Simulation summary

Formula  Symmetry  Case  Functional  Remark  Result
Sr₅Al₉  No. 166  after r2SCAN structural relaxation  HSE06  -  ⟨v_F⟩ 5.99 ×10⁵ m/s
otherwise hydrogen-covered (0001) surface of GaN in its (2 × 2) reconstruction with nitrogen adatoms  -  reaction CH3* → CH3(g) (desorption of a radical) at a surface N adatom, Ga-H at a neighbouring site, 1.05 nm² periodic surface cell  HSE06-D3(BJ)//r²SCAN+rVV10  not checked against measurements  desorption energy 4.09 eV
SiHCl3 adsorbed on amorphous InGaZnO4 with 6.9 OH per nm²  -  coverage 0.86 per nm², intact  r²SCAN+rVV10  not checked against measurements; one small patch, and a learned potential made the glass; the surface is metastable, as it has a lower form; at best metastable, as a reacted form is lower in r2SCAN+rVV10; a bond of the surface opens  ΔE_ads (negative means binding) -1.34 eV
amorphous mixed oxide of indium, gallium and zinc in the atomic proportions 3:2:1  -  Ga atom (bonded to 5 O; 3.50 Å from the defect) at an O vacancy (charge 0; the missing O was bonded to 2 In and 2 Ga; nearest metals In at 1.9 Å, Ga at 2.2 Å, In at 2.3 Å, Ga at 2.4 Å and In at 2.9 Å)  LAK on r²SCAN geometries  such values missed their lab check; a learned potential made the glass  ⁷¹Ga quadrupole coupling constant (C_Q) 16.8 MHz
Pd₂In₃  No. 164  -  r²SCAN  not checked against measurements  specific Sharvin conductance, (0001) plane 0.421 ×10¹⁵ S/m²; specific Sharvin conductance, (101̄0) plane 0.539 ×10¹⁵ S/m²; specific Sharvin conductance, (112̄0) plane 0.524 ×10¹⁵ S/m²; specific Sharvin conductance, (101̄1) plane 0.516 ×10¹⁵ S/m²; orientation-averaged ballistic conductance per unit area 0.506 ×10¹⁵ S/m²
amorphous In-Zn oxide (In:Zn = 2:1)  -  In atom (bonded to 5 O; to 6 O without the defect; 2.63 Å from the defect) at an O vacancy (charge +2; the missing O was bonded to 3 In; nearest metals In at 2.1 Å, In at 2.6 Å, In at 3.4 Å, In at 3.5 Å and In at 3.5 Å)  LAK on r²SCAN geometries  such values missed their lab check, which had only other elements; a learned potential made the glass  indium-115 quadrupolar coupling C_Q 193 MHz
Ge(100)-(2×1), with one H on each dimer atom  -  etch step (*Ge)GeF3 + HF(g) + H2O(g) → *GeH + GeF4(g) + H2O(g) (HF breaking the last Ge-Ge back bond, with H2O as the proton's relay; once the site has reacted with 2 HF), 1.28 nm² cell  HSE06-D3(BJ)//r²SCAN+rVV10  not checked against measurements  combined adsorption energy E_ads of both molecules in the pre-reaction complex (negative if favourable) -0.95 eV
amorphous-phase In₂O₃  -  O atom (bonded to 3 In; 3.03 Å from the defect) at an O vacancy holding two H (charge 0; as two H on metals; the missing O was bonded to 4 In; nearest metals In at 2.0 Å, In at 2.2 Å, In at 2.3 Å, In at 2.6 Å and In at 3.7 Å)  r²SCAN  such values missed their lab check; a learned potential made the glass  NQCC C_Q for ¹⁷O 3.98 MHz; η_Q 0.21
amorphous In-Ga-Zn oxide (In:Ga:Zn = 2:1:2)  -  O atom (bonded to 3 In at 2.05 to 2.10 Å), defect-free, quenched sample 3  r²SCAN  such values missed their lab check; a learned potential made the glass  NQCC C_Q for ¹⁷O 6.68 MHz; η_Q 0.11
P42/nmc-phase ZrO₂ whose cation sites are 6.25% Ba and whose O sites are 3.12% vacant, the vacancies compensating the dopant  -  polar-phase (111) in-plane lattice, ε_∥ = -2%, this phase in its lowest-energy epitaxial orientation, single quasirandom Zr₃₀Ba₂O₆₂ supercell  LDA  not checked against measurements; the tetragonal cell is distorted, and is tetragonal only on average  average high-frequency dielectric constant ε_∞ 5.49
the asymmetric 35.4° grain boundary (1 -4 1)/(-11 -4 5) (Σ27) in L12 Al3Lu  -  -  r²SCAN  -  distance from the center of the largest interstitial hole to the nearest nucleus 2.45 Å
model 2 of the a-SiO₂/a-InGaZnO₄ interface with a nearby O vacancy and added F  -  1.7 Å into the a-SiO₂ from interface 1  HISS  one site in one model; a nearby site is lower; a lower state of another sort isn't counted; includes a wider rearrangement of the stack; not checked against measurements  dissociation energy for release of a free F atom, defect charge q = +1 in both initial and final states 6.68 eV